{"formula": "HfSi2O6", "sg": "C2/c", "xc": "HSE06, on the structure from r²SCAN, of the electrons alone, at long wavelengths", "birefringence at the HSE06 level": 0.042, "HSE06 refractive index": 1.681}
{"formula": "K2PdS2", "sg": "Immm", "xc": "HSE06, on the structure from r²SCAN+rVV10, of the electrons alone, at long wavelengths", "birefringence at the HSE06 level": 0.876, "HSE06 refractive index": 2.228}
{"formula": "K2SiAs2", "sg": "Ibam", "xc": "HSE06, on the structure from r²SCAN+rVV10, of the electrons alone, at long wavelengths", "birefringence at the HSE06 level": 0.553, "HSE06 refractive index": 2.342}
{"formula": "Bi2Ge2S5", "sg": "P-3m1", "xc": "HSE06, on the structure from r²SCAN+rVV10, of the electrons alone, at long wavelengths", "birefringence at the HSE06 level": 0.924, "HSE06 refractive index": 3.890}